Calculated properties

Si0.5Ge0.5(100)-(2×1), with one H on each dimer atom, surface Ge atom (bonded to H, Si and Ge, and to Si of the adsorbate; 0.1 Å above the adsorbate-free surface's top heavy atom) beside reacted SiCl2 (inserted into a surface Ge-Si bond), coverage 0.82 per nm² by r2SCAN+rVV10 (remark: one random arrangement of the alloy; other products may be lower) -> bond length d(Ge-H) 1.54 Å, bond length d(Ge-Si) 2.40 Å, interatomic distance between bonded Ge atoms 2.44 Å, surface–adsorbate Ge–Si bond length 2.37 Å
dried amorphous SiO2 with 1.4 × 10¹⁴ free OH/cm² and strained, exposed surface Si, reaction BuSH → SBu* + H* (by S-H scission, opening one of the surface's Si-O bonds; BuSH = butanethiol), lateral cell area: 1.45 nm² by ωB97M-V//r2SCAN+rVV10 (remark: r2SCAN+rVV10 missed its lab check on barriers; one patch of a glass that a learned potential made; the slab has a lower form) -> reaction barrier from the adsorbed state 0.63 eV, transition-state level, with the zero of energy at the separated reactants -0.54 eV
α-PbO2-type TiO2 with 1 Ta for Ti and 1 N for O in 8 formula units, lowest arrangement found, stress-free by PBEsol (remark: the same calculation in r2SCAN+rVV10 missed its lab check; these methods wrongly put other TiO2 phases below rutile; the α-PbO2-type cell's phonons weren't tested) -> ΔE_tot w.r.t. the rutile-type phase -20.0 meV per formula unit
a-InGaZnO (In:Ga:Zn = 5:1:6), In atom (bonded to 5 O and 1 H; to 5 O without the defect; 1.90 Å from the defect) at interstitial H (charge -1; as H on metal; nearest metals In at 1.9 Å, In at 1.9 Å, In at 2.8 Å, Zn at 3.0 Å and Zn at 3.2 Å) by HSE06 on r2SCAN geometries (remark: such values missed their lab check, which had only other elements; a learned potential made the glass; usually not the lowest form at this charge; the sign means little, as η is near 1) -> ¹¹⁵In quadrupolar coupling constant C_Q -101 MHz
alpha-Ga2O3, C_Ga center, defect charge +1, C in a relaxed off-site position, scattering by free carriers excluded, 1e20 defects per cm³, mean over crystal directions by PBEsol (partly with r2SCAN force constants) + T-matrix and Boltzmann transport (remark: the same calculation in r2SCAN missed its lab check on dopants that give free carriers; the defect's scattering is probably a little low) -> κ_L (300 K, defect IFC perturbation only) 12.0 W/(m K)
ZnF2(110) with one added ZnF2 unit, reaction Zn* + 2 F* + 2 Hhfac(g) → Zn(hfac)2(g) + 2 HF(g) at the added Zn atom (originally bonded to 5 F), 1.65 nm² cell by r2SCAN+rVV10 (remark: this method missed its lab check on which materials etch; a structure isn't fully relaxed) -> overall reaction energy per atom removed 1.23 eV
RuAl(110) slab, initially bare, with H surface coverage of 1.0 atoms per square nanometre, lateral cell area of 1.00 nm² by RPBE//r2SCAN+rVV10 (remark: r2SCAN+rVV10 missed its lab check on level shifts; r2SCAN+rVV10's magnetism here may be an artefact) -> Φ 4.58 eV, work function change upon surface modification 0.00 eV
the gas-phase dissociation TeHPh⁺ → TeH⁺ + Ph by ωB97M-V//ωB97X-D3(BJ) (remark: not checked against measurements) -> 0 K dissociation energy 3.82 eV
gas-phase reaction Ti(NHtBu)4 → Ti(NHtBu)3 + NHtBu by a collision-limit estimate on PBE0-D3(BJ) (remark: not checked against measurements) -> upper bound on log10(k∞/s⁻¹) at 200 °C -15.3, upper bound on log10(k∞/s⁻¹) at 300 °C -9.0, upper bound on log10(k∞/s⁻¹) at 400 °C -4.6
EtCp adsorbed on Ru(10-11) by rev-vdW-DF2 -> shortest C-Ru distance (adsorbate C, surface Ru) 2.15 Å, r_max(C–C), adsorbate-internal bonds 1.52 Å
gas-phase reaction Al(hfac)(CH3)2 → Al(CH3)2 + hfac, hfac: hexafluoroacetylacetonate by a collision-limit estimate on CCSD(T)//PBE0-D3(BJ) with Lindemann falloff (remark: not checked against measurements) -> upper-limit log10 k (k in s⁻¹) at 300 °C with 100 Pa of N2 as bath gas -31.9
the reaction CuCl* + BH2* → Cu* + BH2Cl* on Cu(111) by rev-vdW-DF2 (remark: this method puts whole depositions too far uphill) -> reaction energy with each species adsorbed separately -0.04 eV
MoSi2 (I4/mmm), Ag_Si center by optB86b-vdW on r2SCAN geometries (remark: not checked against measurements; may not be converged with the cell's size) -> dissolution energy of Ag with elemental bulk Ag and Si as reference states 2.68 eV
a-InGaZnO (In:Ga:Zn = 10:1:1), O atom (bonded to 2 In and 1 Ga; 3.03 Å from the defect) at interstitial H (charge -1; as H on metal; nearest metals In at 1.9 Å, In at 2.0 Å, Ga at 2.8 Å, Ga at 3.0 Å and In at 3.1 Å) by LAK on r2SCAN geometries (remark: such values missed their lab check; a learned potential made the glass; usually not the lowest form at this charge) -> ¹⁷O quadrupole coupling C_Q (eQV_zz/h) 2.16 MHz
O vacancy binding two H atoms in amorphous In-Zn-O (In:Zn = 1:2), site mean by HSE06 (remark: a learned potential made the glass; not checked against measurements) -> smallest activation energy for an elementary H jump between metal cations, charge state 0 0.69 eV
Mo (110), bare, reaction Hf(NMe2)4 → C8H23HfN4* + H* (by C-H scission; Hf(NMe2)4 = tetrakis(dimethylamido)hafnium) at a full inhibitor layer of butanethiol (bound by BuSH → C4H9S* + ½ H2; 5.9 per nm²), less one molecule per cell,, supercell area 1.54 nm², p_gas = 10 Pa by transition-state theory on r2SCAN+rVV10 (remark: not checked against measurements; a higher saddle may lie on the way; a product has no bond to the surface, and might desorb; an unconfirmed saddle; with estimated vibrations) -> log₁₀ of the net reaction rate per surface site (s⁻¹) at 150 °C, side reactions ignored -28.7, log₁₀ of the net reaction rate per surface site (s⁻¹) at 250 °C, side reactions ignored -24.4, log₁₀ of the net reaction rate per surface site (s⁻¹) at 350 °C, side reactions ignored -21.4